Simulation summary

r2SCAN meta-GGA predicts that an O atom (neighbours In at 2.19 Å (which has 4 O), In at 2.20 Å (5 O), In at 2.22 Å (5 O), In at 2.30 Å (6 O); 2.65 Å from the defect) at an O vacancy holding one H (charge +1; as H on metal; the missing O was bonded to 2 In and 1 Zn; nearest metals Zn at 1.8 Å, In at 2.1 Å, In at 2.1 Å, Ga at 3.3 Å and Zn at 3.5 Å) in amorphous phase of InGaZnO₄ (3 K/ps quench) (remark: such values missed their lab check; a learned potential made the glass) has a quadrupole coupling C_Q of ¹⁷O of 3.25 MHz and a field-gradient asymmetry η of 0.38.